Simulation summary

Task: estimate the r²SCAN+rVV10 result for Mo2Sb3P2 [Imm2].
Answer: ΔE$_f$ -0.3 eV atom⁻¹

Task: estimate the DFT (r2SCAN) result for wolframite-type InVO$_4$ [P2/c, #13].
Answer: ΔE$_f$ -2.2 eV atom⁻¹

Q: What does DFT (r2SCAN) give for BaMn2P2 [I4/mmm]?
A: The ΔE$_f$ is -1.1 eV atom⁻¹.

Task: estimate the DFT (r2SCAN) result for YMo$_4$N$_5$ [Pmma, #51].
Answer: ΔE$_f$ -0.8 eV atom⁻¹

Q: What does r²SCAN+rVV10 give for AgInSn$_2$SiN$_4$ [P2$_1$/c, #14]?
A: The ΔE$_f$ is -0.2 eV atom⁻¹.

Task: estimate the DFT (r2SCAN) result for Mn18Be8AlSi27 [P4mm].
Answer: ΔE$_f$ -0.3 eV atom⁻¹

Task: estimate the DFT (r2SCAN) result for CaLa$_2$IrO$_6$ [C2/m, #12].
Answer: ΔE$_f$ -2.7 eV atom⁻¹

Task: estimate the r²SCAN+rVV10 result for IrMoO$_5$ [P$\bar{1}$, #2].
Answer: ΔE$_f$ -1.5 eV atom⁻¹